| Crystal | Symmetry | Case | Theory | Conduction band minimum below the vacuum level [eV] | measured |
|---|---|---|---|---|---|
| ordered SnS1.5Se0.5 | - | sheet | r²SCAN | 5.2 | - |
| BC8 elemental silicon(001) surface | - | 13.3 Å thick hydrogen-passivated film | LAK | 3.9 | - |
| Mg3H2Cl4(100) surface | I4/mmm | d_slab = 14.6 Å | PBE | 3.4 | - |
| ordered Cd0.5Hg0.5S0.5Se0.5(11-20) surface | P3m1 | d_slab = 8.5 Å | LDA | 4.7 | - |
| SnO (tin(II) oxide) | Pmn21 | sheet, 2L | optB86b-vdW | 3.3 | SnO (P4/nmm): electron affinity = 3.8 eV (printed film about 4 nm thick, UPS) |
| zinc-blende GaAs | F-43m | (110) surface, 12.2 Å film | SCAN | 4.0 | electron affinity = 4.07 eV (single crystal, (110) face, photoelectric threshold minus gap) |
| ordered Sr0.5Ca0.5TiO3(100) surface | I-42m | d_slab = 5.4 Å | r²SCAN | 2.2 | - |
| NbN | I41md | (110) surface, 7.1 Å film | r²SCAN | 2.5 | - |